compound; system; functional; remark; mean length of the B atom's bonds to the host (in the top layer) [Å]
clean Ge(001)-2×1; reaction B (adatom) + Ge (top layer) → B (top layer) + Ge (adatom) (incorporation of an adatom), 2.56 nm² cell; r2SCAN+rVV10; includes a rearrangement of the surface; 2.12